Calculated properties

Zn2OSe (space group I-42d) by strained cells' stresses (r²SCAN) => longitudinal modulus, as AMSET was given it 145 GPa
tetragonal MnGa2 (space group P4/mmm, no. 123) by r²SCAN+rVV10 => density 6.68 g/cm³, energy above competing phases 25 meV/atom, cohesive energy 3.34 eV/atom, states at Fermi level 0.49 per eV per atom